Calculated properties

| formula | symmetry | theory | theoretical least direct gap [eV] |
|---|---|---|---|
| α-LiAlO2 | R-3m | HSE06 | 8.61 |